{"formula": "Zr₂TiS₆", "sg": "P3̄m1, no. 164", "case": "neutral vacancy on the S sublattice (V_S) (site 1 of 3), supercell of 36 atoms", "xc": "HSE06+D3(BJ)", "remark": "doubtful", "calculated widest DOS gap near the Fermi level E_F [eV]": 0.670}
{"formula": "La₂Ru₃Co", "sg": "R3̄m, no. 166", "case": "neutral Ru antisite on the La site (Ru_La), supercell of 24 atoms", "xc": "PBEsol+DMFT", "maximum dynamically screened moment of a d shell in the paramagnetic state [μ_B]": 0.748, "largest instantaneous d-electron local moment [μ_B]": 1.669}
{"formula": "niobium digermanide", "sg": "P6₄22, no. 181", "case": "(0001) face, thickness t = 11.3 Å", "xc": "DFT-HSE06", "WF [eV]": 4.36}
{"formula": "TaNbP2", "sg": "Pc", "xc": "DFT-r2SCAN", "cell parameter a [Å]": 4.711, "length of lattice vector b [Å]": 9.421, "c lattice constant [Å]": 6.181}
{"formula": "SrAu₂SnSe₄", "sg": "I222, no. 23", "case": "(010) face, thickness t = 11.8 Å", "xc": "DFT-PBEsol", "EA [eV]": 4.29}
{"formula": "Fe₅Co₆Al", "case": "(001)-oriented film, around 12 Å thick, {110} surface in the parent cubic setting, substitutional Ir on the outermost Co sites", "xc": "DFT-HSE06", "WF [eV]": 5.05}
{"formula": "NbPt", "case": "(100)-oriented film, ca. 9 Å thick, outermost niobium exchanged for tantalum", "xc": "SCAN+rVV10", "WF [eV]": 5.08}
{"formula": "SrPdZnGe2", "sg": "I-4m2", "case": "In substituting for Pd, 1 in 5", "xc": "r2SCAN+rVV10", "remark": "doubtful", "substitutional energy [eV]": 1.00}